Simulation summary

CoPSe (space group P21/c), (100) surface, 16.6 Å film | BEEF-vdW | ionization potential 5.18 eV
Ga4InAs2Sb3(1 0 0) slab (space group I-4m2, No. 119), 4.3 Å thick | r2SCAN+rVV10 | ionization potential 4.78 eV
rubidium sodium arsenide (RbNa5As2) (space group Immm, No. 71), (0 1 0)-oriented surface, 4.5 Å thick | TASK | ionization potential 2.11 eV
Ba2GeNAs (space group P21/m), (010) surface, 8.4 Å film | HSE12 | ionization potential 3.14 eV
KGeF3, (100) thin film, thickness: approx. 14 Å, indexing: ordered cell, substitution: Cs for outermost K | HSE06 | ionization potential 5.11 eV
Li2Nb2Se3S (space group P3m1), (11-20) surface, 8.6 Å film | HSE06 | ionization potential 4.67 eV
Ga5P2As2Sb(1 0 0) slab (space group C2, No. 5), 8.9 Å thick | PBEsol | ionization potential 4.69 eV
barium lead selenide (BaPb4Se5) (space group Immm, No. 71), (0 1 0)-oriented surface, 6.2 Å thick | r2SCAN | ionization potential 4.36 eV
Cs2MnBr6 (space group Fm-3m), (110) surface, 11.2 Å film | HISS | ionization potential 7.48 eV
CaS2C2O6F6 (space group R-3, No. 148), freestanding sheet, 2-layer | HSE06+D3 | ionization potential 9.35 eV
Si2Te2I (space group P-1, No. 2), freestanding sheet, 1-layer | HSE06+D3 | ionization potential 5.37 eV
magnesium lanthanum oxide (MgLa2O4) (space group Cmce, No. 64), (1 1 0)-oriented surface, 10.0 Å thick | WC | ionization potential 4.57 eV
1T-SnSSe, freestanding sheet, 5-layer | r2SCAN+D3(BJ) (remark: doubtful) | ionization potential 6.68 eV
LaTl5Te4 (space group C2/m), (110) surface, 8.9 Å film | r2SCAN | ionization potential 4.64 eV
Cd3Zn2SeTe4 (space group R3m), (11-20) surface, 6.6 Å film | PBEsol | ionization potential 5.30 eV
hafnium zirconium tin sulfide (HfZrSnS6) (space group R3, No. 146), freestanding sheet, 3-layer | rVV10 | ionization potential 6.63 eV